DFT results

Formula; Symmetry; System; Method; Result; lab value
magnesium heptaboride (MgB7); Imma; gallium-for-boron substitution (site 5 of 5), 1-in-56 replacement; r²SCAN; energy of substitution 2.98 eV; -
kesterite CZGS; I-4; nickel-for-germanium substitution, 1-in-5 replacement; HSE06; "calculated widest band gap in the vicinity of the Fermi level 0.798 eV; calculated energy separation between the highest filled and lowest empty states 0.000 eV; net μ_spin per cell 2 μ_B; largest local spin magnetic moment μ_spin 1.504 μ_B"; undoped Cu2ZnGeS4 (kesterite, I-4): optical gap = 1.85 eV (powder, 298 K, direct-transition Tauc plot, synthesized with 5% sulfur excess, diffuse reflectance)
Cs2As2P; Fmmm; -; vdW-DF3-opt1; electron effective mass m* 0.53 mₑ; -
In5GaPSb5; Cm; neutral antimony vacancy (site 2 of 5), 36-atom supercell; optB88-vdW; calculated energy separation between the highest filled and lowest empty states 0.000 eV; -